First-principles data

wz-AlN:Mg,Ti with 8.33% Mg and 8.33% Ti as percentages of all cation sites, (0001) film at +2% biaxial strain, one quasi-random Al40Mg4Ti4N48 cell by DFT (r2SCAN) (remark: the same calculation in r2SCAN+rVV10 missed its lab check) -> electromechanical coupling kt² 16.7 %
NH2 adlayer on Si-terminated NbSi2(10-12), 1.53 nm² cell by rev-vdW-DF2 -> work function (5.9 per nm²) 2.88 eV, mean Bader charge per adsorbate (5.9 per nm²) -0.75 e
cubic Ir (iridium) [Fm-3m], suspended (110)-oriented film, 0.68 nm in thickness,, 5 atomic layers, with 9.5 Cl atoms/nm² adsorbed in an ordered layer on the top face by PBEsol on rescaled r2SCAN geometries (remark: functionals differ widely on its moments) -> largest atomic magnetic moment 0.00 μB
fluorinated α-Al2O3(0001), with 15.3 bridging F per nm², etch step *AlF3 + HF(g) → *AlF3-F + H (on 1 O) (HF splitting its H-F bond), 1.37 nm² cell by rev-vdW-DF2//r2SCAN+rVV10 (remark: not checked against measurements; a lower path may exist; a surface atom is also pulled from its site; the reacting atom has left the lattice) -> reverse barrier 3.49 eV
TeF⁺ formation from gaseous TeOF⁺ by neutral loss of O by ωB97M-V//ωB97X-D3(BJ) (remark: not checked against measurements) -> dissociation energy at 0 K 3.48 eV
tetragonal (P4mm) PbTiO3(001) sandwiched between SrO-terminated SrRuO3(001) electrodes under short-circuit conditions, 17 cation planes thick, ending in TiO2, cubic perovskite SrRuO3 strained to fit the film, abrupt single-domain model by RPBE on r2SCAN+rVV10 geometries (remark: not checked against measurements; sensitive to spin; carriers spilled into the film in r2SCAN+rVV10, so barriers and fields reflect a pinned band edge, not the interface) -> out-of-plane electric field in the film (negative if it opposes the polarization) -4.1 MV/cm
cation-deficient wurtzite Al0.75Sc0.25N with 2.08% of cation sites vacant to compensate O on 6.25% of anion sites, (0001) film at -2% biaxial strain, one quasi-random Al35Sc12N45O3 cell by r2SCAN+rVV10 (remark: not checked against measurements) -> lattice constant a 3.157 Å, lattice constant c 5.092 Å
m-zirconium dioxide, complex of substitutional N on the O site and the H interstitial (N_{O}–H_{i}), in its lowest form at each charge by hybrid DFT (HSE06) (remark: not checked against measurements) -> lowest principal value of the elastic dipole (positive if it expands the crystal) (charge 0) -0.7 eV, middle principal value of the elastic dipole (positive if it expands the crystal) (charge 0) 2.3 eV, highest principal value of the elastic dipole (positive if it expands the crystal) (charge 0) 6.7 eV
step in which adsorbed MoO(OH)Cl2 and adsorbed H react to give adsorbed MoOCl2 and adsorbed H2O on Mo(110) by optB88-vdW//rev-vdW-DF2 (remark: the same calculation in rev-vdW-DF2 missed its lab check; the saddle is only one stage's, and another may be higher; DFT didn't follow the whole path; further bonds break past the saddle) -> activation barrier from the separately adsorbed reactants 1.44 eV
AlH(CH3) adsorbed on (110)-oriented, Al/Ni-terminated NiAl after prior adsorption of 7.5 Cl atoms per nm², 0.94 nm² cell by RPBE//rev-vdW-DF2 (remark: the same calculation in rev-vdW-DF2 missed its lab check on clean surfaces) -> formation energy (against Al(s) and CH4(g)) -0.27 eV, change in adsorption energy from the clean surface (positive if weaker) -0.16 eV
a-SiN:H with 20 at.% H (Si44N62H26 model), reaction Si-H + H2O → Si-OH + H2 of one molecule with one Si-H bond, at one 1.48 Å bond picked for a low product, with the attacked Si bonded to 1 H and 3 N, and the leaving H to 1 Si by PBE0-D3(BJ) on r2SCAN+rVV10 geometries (remark: the same calculation in r2SCAN+rVV10 missed its lab check on reaction energies; the glass is a bond-switching model) -> reaction energy (from the free gas and the empty glass, with the by-product removed to the gas, negative if favourable) -1.31 eV
gaseous W(C6H6)(CO)3, name: (benzene)tricarbonyltungsten by binary-encounter-Bethe (BEB) theory on Hartree-Fock orbitals with an ωB97M-V threshold (remark: not checked against measurements; Hartree-Fock's electronic state may differ from DFT's) -> total electron-impact ionization cross section at 8 eV 0.451 Å², total electron-impact ionization cross section at 10 eV 1.93 Å², total electron-impact ionization cross section at 12 eV 3.25 Å², total electron-impact ionization cross section at 15 eV 5.34 Å², total electron-impact ionization cross section at 20 eV 9.72 Å², total electron-impact ionization cross section at 30 eV 17.3 Å²
gaseous WCl5(AsH3), name: (arsine)pentachlorotungsten by ωB97M-V//ωB97X-D3(BJ) -> change in the cation's energy on relaxing from the neutral's geometry -0.24 eV, change in the anion's energy on relaxing from the neutral's geometry -0.32 eV
amorphous In-Ga-Zn oxide (In:Ga:Zn = 1:3:6), O atom (bonded to 1 In and 2 Ga; 3.78 Å from the defect) at interstitial H (charge +1; as a hydroxyl; nearest metals Zn at 2.4 Å, Zn at 2.5 Å, Zn at 2.5 Å, Zn at 2.6 Å and Ga at 2.8 Å) by DFT (r2SCAN) (remark: not checked against measurements; a learned potential made the glass; without the cell's charged background, about 0.2 eV higher per unit of positive charge; with the core hole its sign may differ) -> initial-state O 1s binding-energy shift (relative to its element's mean in the defect-free film) 0.89 eV, initial-state O 1s binding-energy shift (relative to the same atom without the defect) 0.07 eV
gaseous Ge(OH)⁺, singlet, cation of: hydroxogermanium by ωB97X-D3(BJ) -> harmonic wavenumber (mode 1 of 4 in ascending order) 182 cm-1, harmonic wavenumber (mode 2 of 4 in ascending order) 189 cm-1, harmonic wavenumber (mode 3 of 4 in ascending order) 912 cm-1, harmonic wavenumber (mode 4 of 4 in ascending order) 3855 cm-1
PO* → O* + P* on Ru/Si-terminated CsCl-type RuSi(110) by harmonic transition-state theory on r2SCAN+rVV10//rev-vdW-DF2 (remark: the same calculation in rev-vdW-DF2 missed its lab check on barriers) -> log10 of the forward rate constant in s⁻¹ (200 °C) 4.7, log10 of the forward rate constant in s⁻¹ (300 °C) 6.2, log10 of the forward rate constant in s⁻¹ (400 °C) 7.2, log10 of the backward rate constant in s⁻¹ (300 °C, per site at unit coverages) 4.0
H–Si(100)(2×1) with one Si–H bond per dimer atom, surface Si atom (bonded to 3 Si, and to Cl of the adsorbate; level with the adsorbate-free surface's top heavy atom) beside the adsorbed product of the step Si-H* + MoCl5 → Si-Cl* + MoHCl4, coverage 0.85 per nm² by PBEsol ΔSCF on r2SCAN+rVV10 geometries (remark: the product may have lower forms) -> core-level Si 2p3/2 binding energy (from the vacuum level of the adsorbate-free surface, calibrated to one measured line) 104.88 eV, core-level Si 2p3/2 binding-energy shift (relative to the substrate's own line) 0.89 eV
gas-phase dissociative electron attachment e⁻ + Ta(NtBu)(NEt2) → Ta(NtBu) + NEt2⁻ by ωB97M-V//ωB97X-D3(BJ) (remark: not checked against measurements) -> thermochemical threshold energy at 0 K 3.01 eV
a parallel bilayer of ZrS2 on H-MoTe2 in AbA AbC stacking, sites lettered from the bottom, anions in capitals, strained to a common lattice by HSE06-D3(BJ) on r2SCAN+rVV10 geometries (remark: not checked against measurements) -> electrostatic potential step (vacuum above minus below) -237.9 mV
splitting of Ge(OH)3-OSi(OH)3 (model cluster for the oxide of SiGe) at its Ge–O bond by HF together with H3O⁺ in aqueous medium, 3 further explicit waters, etchant at 1 mol/L, its parts already together, associative path by r2SCAN-D4/SMD//B3LYP-D4 (remark: this method missed its lab check) -> Gibbs energy of the product complex relative to the separated reactants (25 °C) 14.3 kJ/mol
step in which adsorbed C2H2 and adsorbed O react to give adsorbed CHC and adsorbed OH on Pt(111) by optB88-vdW//rev-vdW-DF2 (remark: the same calculation in rev-vdW-DF2 missed its lab check) -> activation barrier from the separately adsorbed reactants 1.48 eV
bare Ru(0001), N atom (bonded to H, C and N, and to Ru of the surface) of intact adsorbed 1,2,4-triazole, coverage 0.99 per nm² by r2SCAN ΔSCF on r2SCAN+rVV10 geometries (remark: its lab check passed, but had no case like this) -> core-level N 1s binding energy (from the Fermi level, calibrated to one measured line) 400.61 eV
amorphous InGaZnO_x (In/Ga/Zn molar ratio 1/1/2), Zn atom (bonded to 4 O; 2.37 Å from the defect) at interstitial H (charge +1; as a hydroxyl; nearest metals Zn at 2.2 Å, Zn at 2.4 Å, Zn at 2.5 Å, Ga at 2.5 Å and In at 2.7 Å) by HSE06 on r2SCAN geometries (remark: such values missed their lab check; a learned potential made the glass) -> quadrupole coupling C_Q of ⁶⁷Zn 26.7 MHz
otherwise H-saturated 4H-SiC(000-1), reaction C2H2(g) → C2H2* (addition to dangling bonds; one C atom bonds to each site) at two neighbouring top atoms (bare C and bare C), 0.98 nm² cell by r2SCAN+rVV10 (remark: this method missed its lab check on barriers; a spin crossing wasn't calculated; its electronic state is in doubt) -> activation barrier (from the adsorbed state) 0.13 eV, transition-state energy (relative to the separated reactants) -0.10 eV, reverse barrier 4.29 eV